Calculated properties

| compound | space group | system | functional | remark | result |
|---|---|---|---|---|---|
| α-Al2O3 | R-3c | Y on Al's site next to interstitial O, charge +1, spin 1/2, about C1 symmetry, nucleus: O with 3 Al at 1.85 to 1.98 Å and 1 Y at 2.31 Å, 3.34 Å from the atom with the most spin | DD-PBE0 on HSE06 geometries | - | isotropic ¹⁷O hyperfine coupling a -12.6 MHz; axial ¹⁷O hyperfine coupling b (A∥ = a + 2b) -7.21 MHz; quadrupole coupling eQVzz/h of ¹⁷O 2.56 MHz; net spin on the atom (in its Voronoi cell) 0.039 electrons |
| GaAs(110) clean surface | - | neutral Bi atom on As's site, 1.35 nm² cell | rev-vdW-DF2//r2SCAN+rVV10 | r2SCAN+rVV10 missed its lab check | segregation energy from the sixth atomic layer to the top atomic layer (negative if favourable) -0.83 eV; segregation energy from the sixth atomic layer to the second atomic layer (negative if favourable) -0.16 eV; segregation energy from the sixth atomic layer to the third atomic layer (negative if favourable) -0.13 eV; segregation energy from the sixth atomic layer to the fourth atomic layer (negative if favourable) -0.03 eV |
| LiF (100) | - | ligand transfer F* + BFCl2 → Cl* + BF2Cl, which hands Cl to a top Li atom (originally bonded to 5 F), 1.18 nm² cell | RPBE//r2SCAN+rVV10 | r2SCAN+rVV10 missed its lab check on barriers; a higher saddle may lie on the way; a lower path may exist; the saddle covers only a later part of the step; the saddle covers only part of the step | reverse barrier (from the adsorbed products) 0.25 eV |
| Si vacancy near the Ge/Si(001) interface with the Ge pseudomorphic | - | 7.5 Å into the Si from interface 1, at a site bonded to 4 Si | HSE | one site in one model | net spin moment (charge state -1) 1 μB; shortest distance across the vacancy, Si-Si (charge state -1) 2.75 Å; largest Hirshfeld spin of one atom, on Si (charge state -1) 0.25 μB |
| Cd–S bond oxidation in Cd(OH)(H$_{2}$O)$_{2}$-SH (CdS cluster model) by aqueous H$_{2}$O$_{2}$ | - | 3 further explicit waters, etchant at 1 mol/L, multistep oxidation | ωB97M-V/C-PCM//B3LYP-D4 | this method missed its lab check; probably too high, as this functional overestimates saddles with a long O-O bond; the metal has fewer neighbors than in many solids, so may react far more easily than its film; the metal may hold too few waters; ωB97M-V's barriers on metals are below measured ones | Gibbs energy barrier at 25 °C (largest rise from the reactants or any minimum reached first) 129.0 kJ/mol; log10 of the Eyring rate per bond in s⁻¹ (25 °C, 1 mol/L of etchant) -9.8 |
| 4H-SiC | - | F–C defect pair (F$_{i}$–C$_{Si}$), on the hexagonal site of Si, net spin 0 μB at charge +1 and 1 μB at charge 0 | r²SCAN | one charge is never the lowest (negative U); such values missed their lab check | emission width at 0 K (electron capture at charge +1) 0.46 eV; emission width at 0 K (hole capture at charge 0) 0.45 eV |
| β-Si$_{3}$N$_{4}$ | - | vacancy–C defect pair (V$_{N}$–C$_{Si}$), on the N site with 3 Si neighbours at a mean 1.74 Å, net spin 0 μB at charge -1 and 1 μB at charge -2, in a metastable form at charge -1 | HSE | - | mass-weighted displacement ΔQ between the charge states (-1/-2) 1.01 amu^½ Å; largest displacement of an atom between the charge states (-1/-2) 0.11 Å |
| thermal ALD of Cu on Cu(111) from Cu(P(CH3)3)Cp, then O3, then H2 | - | doses: 10 Pa for 2 s then 100 Pa for 10 s then 100 Pa for 10 s, with 5 s purges | a mean-field microkinetic model on r2SCAN+rVV10//rev-vdW-DF2 (worse than guessing on published processes) | this model missed its lab check; the precursor already loosens a ligand as it lands; the model has no sink for the precursor's carbon, so any that stays limits growth; saturation is unsure, as dense layers rebuild the surface; no growth of Cu, with solid C favoured; that may be false, as this functional puts deposition too far uphill | net Cu growth per cycle (100 °C) 0.023 atoms/nm² |